r2SCAN predicts that MgAg4Zn8 (Pmm2) has a width of hyperbolic range of 0.00 eV and a mean interband ε2 from 800 to 2500 nm of 46. r2SCAN gives YAg2Zn (Cmcm) a width of hyperbolic range of 0.00 eV and a mean interband ε2 from 800 to 2500 nm of 40.